Crystal & Symmetry & System & Method & Remark & Result \\
\hline
zinc blende BAs & - & As antisite on the B site complexed with an As antisite on the B site (As_B–As_B), global-minimum configuration found for each charge state & DFT-HSE06 & not checked against measurements & hydrostatic strain-induced shift in formation energy for charge state q = +1 at ΔV/V = -1.5%, with E_F at the valence band maximum 463 meV; hydrostatic strain-induced shift in formation energy for charge state q = +1 at ΔV/V = +1.5%, with E_F at the valence band maximum -451 meV; change in defect formation energy at -2% biaxial strain in the (001) plane, most favorable orientation, charge state +1, Fermi level at the VBM 795 meV; change in defect formation energy at +2% biaxial strain in the (001) plane, most favorable orientation, charge state +1, Fermi level at the VBM -875 meV; formation energy at -1% strain under [110] uniaxial stress relative to the unstrained crystal, charge state +1, energetically most favourable orientation, Fermi level at the valence band maximum 183 meV; formation energy at +1% strain under [110] uniaxial stress relative to the unstrained crystal, charge state +1, energetically most favourable orientation, Fermi level at the valence band maximum -233 meV \\
Nb_2 on β-Si3N4(10-10) (4.5 NH2 nm⁻² and 4.5 NH nm⁻²) & - & unreacted adsorbed state & r²SCAN+rVV10 & this method missed its lab check; may include a change of the surface itself; rests on an intact structure that is metastable against reacting with the surface; the flat form isn't level & energy difference between heaped or upright and flat-lying structures (former minus latter) -0.09 eV \\
wurtzite AlN & P63mc & O substituting for N complexed with Mg substituting for Al (O_N–Mg_Al), charge +1, spin 1/2, about Cs symmetry, nucleus: O with 3 Al at 1.89 to 1.93 Å and 1 Mg at 2.02 Å, part of the defect, 3.36 Å from the atom with the most spin & PBEsol on HSE06 geometries & - & a_iso(¹⁷O) 0.63 MHz; anisotropic part b of the ¹⁷O hyperfine interaction (A∥ = a_iso + 2b) -0.49 MHz; quadrupolar coupling constant χ of oxygen-17 1.82 MHz; atomic spin population (Voronoi partitioning) 0.002 electrons \\
RuO2 & P42/mnm & rutile-type structure, in tension along [110], other stresses relaxed & DFT-r2SCAN & run without spin, though a magnetic state lies lower at the highest stress; past the first instability in r2SCAN & minimum eigenvalue of the acoustic tensor at 5% tensile strain 33.6 GPa; minimum eigenvalue of the acoustic tensor at 6.2% tensile strain 34.6 GPa; minimum eigenvalue of the acoustic tensor at 8.8% tensile strain 22.3 GPa \\
bixbyite In2O3(111) with a bridging hydroxyl coverage of 3.4 OH/nm² & - & reaction O-InMe2* + O3 → O-InMe(OOOMe)* (oxidant's insertion; following O-H* + InMe3 → O-InMe2* + CH4; the grafted In is bonded to one O and one OH of the surface), 1.78 nm² simulation cell & transition-state theory on rev-vdW-DF2//r²SCAN+rVV10 & not checked against measurements; a barrierless path may exist; one determinant describes ozone poorly; the saddle may be that of another motion; the surface has already gained unpaired spins & log10 k (s⁻¹) for barrier crossing from the adsorbed state, 100 °C 11.0; log10 k (s⁻¹) for barrier crossing from the adsorbed state, 200 °C 11.4; log10 k (s⁻¹) for barrier crossing from the adsorbed state, 300 °C 11.6; log10 k (s⁻¹) for barrier crossing from the adsorbed state, 400 °C 11.7 \\
formation of CH* and H* from CH2* on the Al/Ir-terminated IrAl(110) slab with Al(CH3) preadsorbed at a surface density of 5.9 nm⁻² & - & periodic surface cell of 1.02 square nanometres & RPBE//rev-vdW-DF2 & the layer rearranges into a higher form than its reference, and a lower one may exist & activation barrier relative to the adsorbed reactant 0.92 eV; transition-state energy relative to that on the clean surface, both referenced to the gas phase 1.21 eV \\
RuAl & Pm-3m & Nb substituting for Al (Nb_Al), chemical-potential range limited by precipitation of the pure elements or by vacancies forming spontaneously, without other compounds as competing phases & PBEsol on r²SCAN geometries & not checked against measurements & solution energy of Nb under Ru-rich conditions, relative to bulk Nb -1.38 eV; solution energy of Nb under Al-rich conditions, relative to bulk Nb -0.12 eV \\
TiN & Fm-3m & vacancy-mediated migration of Sb, replacing nitrogen, with a nitrogen-site vacancy as its partner & DFT-r2SCAN & - & Bader charge on Sb at the saddle point -0.95 e; Sb magnetic moment at the saddle point 0 μ_B; transition-state relaxation volume 28.4 Å³; d_min(Sb-Ti) at the TS 2.38 Å; d_min(Sb-N) at the TS 2.63 Å \\
CaF2(111) & - & ligand transfer F* + SiHCl(CH3)2 → Cl* + SiHF(CH3)2, which hands Cl to a top Ca atom (originally bonded to 7 F), 1.52 nm² cell & HSE06-D3(BJ)//r²SCAN+rVV10 & not checked against measurements & adsorption energy of the unreacted molecule (negative = exothermic) -0.53 eV; net reaction energy including product desorption, relative to the separated reactants -0.63 eV; ΔE_rxn (separated reactants → adsorbed products, before desorption) -1.13 eV; energy of the desorbed gaseous product relative to its adsorbed state 0.50 eV \\
WS2 & - & S PKA, 2H polytype (3 W neighbours), 150-atom box at 0 K on the r2SCAN+rVV10 lattice, knock-on velocity parallel to [-0.18 -0.82 1 0.12], 50° from head-on at a bonded neighbour, clearing the W atom 3.9 Å ahead by 0.8 Å, single 11.9 eV knock-on run & DFT-r2SCAN & not checked against measurements & trajectory's peak potential energy above that of the defect-free crystal 10.24 eV \\
amorphous ternary oxide containing gallium and zinc in a mole ratio of 1 to 1 & - & O atom (bonded to 3 Zn; to 1 Ga and 2 Zn without the defect; 1.54 Å from the defect) at interstitial H (charge -1; as a hydroxyl; nearest metals Zn at 2.2 Å, Zn at 2.3 Å, Zn at 2.4 Å, Zn at 2.5 Å and Zn at 2.8 Å) & HSE06 on r²SCAN geometries & such values missed their lab check; a learned potential made the glass; metals trap two of the electrons; includes a lasting rearrangement of the glass & C_Q(¹⁷O) 2.91 MHz \\
tetragonal SrTiO3 & - & Pt substituting for Ti (Pt_Ti), charge +1, spin 1/2, about C1 symmetry, nucleus: O with 1 Pt at 1.93 Å, 1 Ti at 2.07 Å and 2 Sr at 2.65 to 2.68 Å, 1.93 Å from the atom with the most spin & r²SCAN on HSE06 geometries & some of the distortion may be the host's own & quadrupolar coupling constant χ of oxygen-17 -6.69 MHz; atomic spin population (Voronoi partitioning) 0.143 electrons \\
CHCHCCH(O)CH2CH2CC* + O* → CCHCCH(O)CH2CH2CC* + OH* on Ir(100) & - & - & harmonic transition-state theory on optB88-vdW//rev-vdW-DF2 & the same calculation in rev-vdW-DF2 missed its lab check on barriers & log10 of the forward rate constant in site⁻¹ s⁻¹ at 200 °C and unit coverages 4.6; log10 of the forward rate constant in site⁻¹ s⁻¹ at 300 °C and unit coverages 6.1; log10 of the forward rate constant in site⁻¹ s⁻¹ at 400 °C and unit coverages 7.2; log10 of the reverse rate constant in s⁻¹ at 300 °C, per site at unit coverages 9.0 \\
hydroxyl-covered monoclinic ZrO2(-111) with a bridging OH density of 4.5 × 10¹⁴ cm⁻² & - & C atom (bonded to 2 H, C and Zn, and to Zr of the surface) of intact adsorbed ZnEt2, adsorbed at a surface density of 0.75 × 10¹⁴ per cm² & r²SCAN ΔSCF on r²SCAN+rVV10 geometries & its lab check passed, but had no case like this; a bond of the surface opens & BE(C 1s) relative to E_vac of the surface prior to adsorption (single-line experimental calibration) 288.23 eV \\
amorphous In-Ga oxide (In:Ga = 1:2) & - & O atom (bonded to 2 In and 2 Ga; 3.65 Å from the defect) at an O vacancy (charge +2; the missing O was bonded to 1 In and 2 Ga; nearest metals Ga at 2.1 Å, In at 2.1 Å, Ga at 2.2 Å, Ga at 2.6 Å and Ga at 3.4 Å) & HSE06 on r²SCAN geometries & such values missed their lab check; a learned potential made the glass; the sign means little, as η is near 1 & C_Q(¹⁷O) -1.51 MHz \\
amorphous ternary oxide containing indium and gallium in a mole ratio of 3 to 1 & - & random atom, non-defective & LAK ΔSCF on r²SCAN geometries & not checked against measurements; a learned potential made the glass & In 3d BE shift vs. the defect-free film's In mean (average of 16 sites) 0.02 eV; ΔBE(In 3d) relative to the In mean in the defect-free film (min of 16 sites) -0.33 eV; In 3d core-level binding energy shift relative to the In average in the defect-free film (maximum over 16 sites) 0.36 eV; 1σ of the In 3d CLS (N = 16 sites) 0.23 eV; site-averaged In 3d CLS in 5-fold oxygen coordination (10 sites, site BE minus mean In BE in the defect-free film) 0.08 eV; site-averaged In 3d CLS in 6-fold oxygen coordination (6 sites, site BE minus mean In BE in the defect-free film) -0.08 eV \\
single Pb atom on suspended single-layer GaS with one V_S in the top face & - & - & HSE06+rVV10 on r²SCAN+rVV10 geometries & the same calculation in r2SCAN+rVV10 missed its lab check & E_sheet + E_free atom − E_sheet+atom at the most stable site 2.52 eV; energy of the transition state for crossing the sheet, with the free atom as zero 0.60 eV; energy change from an adatom on the pristine sheet to the most stable site -1.76 eV; energy relative to an adatom on the pristine sheet at the transition state for passing through 1.35 eV \\
Ni & Fm-3m & freestanding 0.46-nm-diameter nanowire oriented along the [110] direction, 4 atoms per unit cell & DFT-PBEsol & not checked against measurements & per-atom excess energy E_exc vs. bulk (0 K) 1.527 eV per atom; surface excess energy based on nominal area at 0 K 2.74 J m⁻² \\
amorphous In-Zn oxide (In:Zn = 1:1) & - & O atom (of a hydroxyl; neighbours In at 2.08 Å (which has 5 O), In at 2.29 Å (6 O), In at 2.44 Å (6 O); H at 0.971 Å; 0.97 Å from the defect) at interstitial H (charge -1; as a hydroxyl; nearest metals In at 2.6 Å, In at 2.7 Å, In at 3.2 Å, In at 3.2 Å and In at 3.4 Å) & HSE06 on r²SCAN geometries & such values missed their lab check; a learned potential made the glass; it may ionize in a larger cell; metals trap two of the electrons, and in HSE06 such forms are almost never as stable as charge +1 & C_Q(¹⁷O) -5.78 MHz; quadrupolar asymmetry parameter η_Q 0.41 \\
amorphous ternary oxide containing gallium and zinc in a mole ratio of 1 to 5 & - & O atom (bonded to 1 Ga and 3 Zn; 3.56 Å from the defect) at interstitial H (charge +1; as a hydroxyl; nearest metals Zn at 2.4 Å, Zn at 2.6 Å, Zn at 3.1 Å, Ga at 3.1 Å and Zn at 3.1 Å) & DFT-r2SCAN & such values missed their lab check; a learned potential made the glass & C_Q(¹⁷O) 2.79 MHz; quadrupolar asymmetry parameter η_Q 0.35 \\
rhombohedral LaAlO3 & - & interstitial Cr (Cr_i) diffusion, path: the lowest for long-range travel, charge +2 & DFT-r2SCAN & not checked against measurements & migration energy ΔE_m 2.04 eV \\
AlH3(N(CH3)3) adsorbed on Al-terminated θ-CuAl2(001) precovered with 3.3 (Cp) per nm² & - & periodic surface cell of 1.83 square nanometres & optB88-vdW//rev-vdW-DF2 & the same calculation in rev-vdW-DF2 missed its lab check on clean surfaces; the surface itself rearranges; an adsorbed state may be short-lived; the search may have missed a lower arrangement of the layer; the clean surface's cell may differ in width & adsorption energy difference from the bare surface (positive if weaker) 0.63 eV \\
an O vacancy with added H near the interface of Al2O3 on Al0.25Ga0.75N(0001) & - & 0.8 Å into the amorphous Al2O3 from interface 1, the Ga face, (0001), of Al0.25Ga0.75N against Al2O3 & HISS & one site in one model; a metastable level in HSE06; the passivant doesn't stay bonded at the defect; a nearby site is lower; a lower state of another sort isn't counted; the same calculation in HSE06 missed its lab check & +3/+2 trap level above the Al0.25Ga0.75N valence band edge 2.67 eV \\
Cu & Fm-3m & pair of substitutional cobalt (replacing copper) and interstitial carbon atoms, supercell size: 108 sites & RPBE on rescaled r²SCAN geometries & not checked against measurements; the functionals find different magnetic states & binding energy of the lowest-energy configuration found (positive = attractive) 0.882 eV \\
reaction Ru(tmm)(CO)3* → Ru(CO)3* + tmm* on Ru(10-15) precovered with 2.4 tmm per nm² & - & 1.69 nm² cell, tmm: trimethylenemethane & optB88-vdW//rev-vdW-DF2 & the same calculation in rev-vdW-DF2 missed its lab check on clean surfaces' barriers; the barrier may be far too high, as the path may not begin at the reactant's lowest pose & E_TS − E(gas-phase reactant) -2.16 eV \\
free-standing Hf0.5Zr0.5O2 slab (parent phase: tetragonal P42/nmc, orientation: (112), cation layers: 8) & - & indexed using lattice parameters 3.6, 3.6 and 5.2 Å, alternating planes of hafnium and zirconium, uptake of 2 H2O per 37 Å² cell on each face & r²SCAN+rVV10 & not checked against measurements; it may have no barrier to the lower form; sensitive to the arrangement of H; only metastable & percent change in the distance between cation planes 7 and 8 with respect to the bulk (counting from the side with the higher vacuum level) -7.8 % \\
amorphous MgSiO3 & - & reaction Si-O + H2 → Si-H + H-O of one molecule with one Si-O bond, at one 1.68 Å bond picked as typical, with the attacked Si bonded to 4 O, and the leaving O to 2 Si and 1 Mg at angles of 90° and 154° to the bond & r²SCAN+rVV10 & this method missed its lab check on reaction energies; a learned potential made the glass; other bonds change too; the search is unsure in glasses with a metal & E(product) − E(empty glass) − E(free molecule) 1.60 eV \\
amorphous ternary oxide containing indium and zinc in a mole ratio of 2 to 1 & - & O atom (bonded to 3 In and 1 Zn; 3.99 Å from the defect) at interstitial H (charge +1; as a hydroxyl; nearest metals Zn at 2.4 Å, In at 2.6 Å, In at 2.7 Å, In at 2.7 Å and Zn at 3.0 Å) & LAK on r²SCAN geometries & such values missed their lab check; a learned potential made the glass; includes a lasting rearrangement of the glass & C_Q(¹⁷O) -3.05 MHz \\
amorphous oxide with a metal composition of In:Ga:Zn = 1:2:1 & - & nearest metal to an H on metal at an O vacancy holding two H (charge +2) & DFT-r2SCAN & such values missed their lab check; a learned potential made the glass; some sites include a lasting rearrangement of the glass & mean abs(C_Q) of ⁷¹Ga for 4 sites with Ga as that atom 18.0 MHz; minimum magnitude of C_Q(⁷¹Ga) over 4 such Ga sites 9.3 MHz; ⁷¹Ga QCC magnitude (C_Q), max. of 4 sites where the metal is Ga 27.8 MHz; 1σ spread in the absolute ⁷¹Ga quadrupole coupling constant C_Q across 4 sites where the atom is Ga 8.9 MHz \\
hydrogen-free a-SiOC containing 9 at.% carbon (Si42C10O64 cell) & - & reaction Si-C + H2S → Si-SH + H-C of one molecule with one Si-C bond, mean of representative bonds, n = 3 & PBE0-D3(BJ) on r²SCAN+rVV10 geometries & barely checked against measurements; the glass is a bond-switching model; probably about 0.2 eV too low, to judge by coupled cluster on molecules; many such bonds gave no path & reaction barrier measured from the free molecule and the empty glass 2.66 eV; barrier to reaction from the molecule's energetically most favourable state beside the bond 3.14 eV \\
InF3 bulk & R-3c & etch reaction InF3(s) + 3 Htfac(g) → In(tfac)3(g) + 3 HF(g) (tfac = trifluoroacetylacetonate) & rev-vdW-DF2//r²SCAN+rVV10 & only r2SCAN+rVV10 has a lab check's verdict & overall reaction energy per atom removed 1.55 eV \\
amorphous ternary oxide containing gallium and zinc in a mole ratio of 2 to 1 & - & Ga atom (bonded to 4 O; 3.82 Å from the defect) at interstitial H (charge +1; as a hydroxyl; nearest metals Zn at 2.4 Å, Zn at 2.5 Å, Ga at 2.6 Å, Zn at 2.7 Å and Ga at 3.0 Å) & DFT-r2SCAN & not checked against measurements; a learned potential made the glass; includes a lasting rearrangement of the glass; without the cell's charged background, about 0.2 eV higher per unit of positive charge; with the core hole its sign may differ & Ga 1s binding energy shift without final-state effects, relative to the Ga average in the defect-free film -0.01 eV; initial-state contribution to the Ga 1s binding energy shift, referenced to the same atom with no defect present -0.17 eV \\